r2SCAN-D4//rev-vdW-DF2 gives solid Cr(C13H15)2 (C13H15 has SMILES CC(C)(C)[c-]1ccc2ccccc21) (molecular crystal, space group P21/c, 2 formula units per primitive cell) (remark: the same calculation in rev-vdW-DF2 missed its lab check on differences between like compounds; melting and decomposition are ignored; this method overstates metal-organics' vapor pressures, on average over tenfold) a base-10 logarithm of the vapor pressure in Pa at 25 °C of -4.5, a base-10 logarithm of the vapor pressure in Pa at 150 °C of 2.0, a base-10 logarithm of the vapor pressure in Pa at 200 °C of 3.6, a base-10 logarithm of the vapor pressure in Pa at 250 °C of 4.9 and a T_sub(P_vap = 1 Torr) of 427 K.

PBE0-D4//rev-vdW-DF2 predicts that solid Pt(C9H12F6NO2)2 (C9H12F6NO2 has SMILES COCCN=C(C)CC([O-])(C(F)(F)F)C(F)(F)F) (molecular crystal, space group P-1, 1 formula unit per primitive cell, hypothetical packing copied from the Pd analogue) (remark: the same calculation in rev-vdW-DF2 missed its lab check on differences between like compounds; melting and decomposition are ignored; this method overstates metal-organics' vapor pressures, on average over tenfold) has a base-10 logarithm of the vapor pressure in Pa at 25 °C of -4.4, a base-10 logarithm of the vapor pressure in Pa at 175 °C of 3.3, a base-10 logarithm of the vapor pressure in Pa at 225 °C of 4.9, a base-10 logarithm of the vapor pressure in Pa at 275 °C of 6.1 and a T_sub(P_vap = 1 Torr) of 415 K.

r2SCAN-D4//rev-vdW-DF2 predicts that solid Fe(C11H16N)2 (C11H16N has SMILES c1cc[c-](CN2CCCCC2)c1) (molecular crystal, space group P21/c, 2 formula units per primitive cell) (remark: the same calculation in rev-vdW-DF2 missed its lab check on differences between like compounds; melting and decomposition are ignored; this method overstates metal-organics' vapor pressures, on average over tenfold; a very soft mode may overstate the entropy and pressure) has a base-10 logarithm of the vapor pressure in Pa at 25 °C of -4.6, a base-10 logarithm of the vapor pressure in Pa at 175 °C of 2.9, a base-10 logarithm of the vapor pressure in Pa at 225 °C of 4.4, a base-10 logarithm of the vapor pressure in Pa at 275 °C of 5.6 and a T_sub(P_vap = 1 Torr) of 426 K.

r2SCAN+rVV10//rev-vdW-DF2 predicts that solid Fe(C7H8BO2)(C5H5) (C7H8BO2 has SMILES c1cc[c-](B2OCCO2)c1) (molecular crystal, space group P212121, 4 formula units per primitive cell) (remark: the same calculation in rev-vdW-DF2 missed its lab check on differences between like compounds; melting and decomposition are ignored) has a base-10 logarithm of the vapor pressure in Pa at 25 °C of -3.3, a base-10 logarithm of the vapor pressure in Pa at 75 °C of -0.4, a base-10 logarithm of the vapor pressure in Pa at 125 °C of 1.7, a base-10 logarithm of the vapor pressure in Pa at 175 °C of 3.3 and a T_sub(P_vap = 1 Torr) of 411 K.